Computed values

r²SCAN+rVV10 predicts that TaAuPtNi (I-4m2) has an E_form of -0.32 eV atom⁻¹. GGA-PBEsol gives BaInAu2Zn (I-4m2) an E_form of -0.50 eV atom⁻¹.